Computed values

[r²SCAN+rVV10] Ge(100)-(2×1), with one OH and one H on each dimer, and every OH on the same side of the row, etch step (*Ge)2(*GeH)Ge(OH) + HF(g) + H2O(g) → (*Ge)(*GeH)GeF(OH) + *GeH + H2O(g) (HF breaking the Ge-Ge back bond, with H2O as the proton's relay), at the Ge that starts bonded to O at 1.80, Ge at 2.44, Ge at 2.45 and Ge at 2.52 Å, whose 2.44 Å bond breaks, 1.28 nm² cell (remark: its k-points omit Γ, so the gap may be too wide): bottom of the slab's unoccupied states relative to vacuum at the end of the step, with any evolved gas removed = -4.01 eV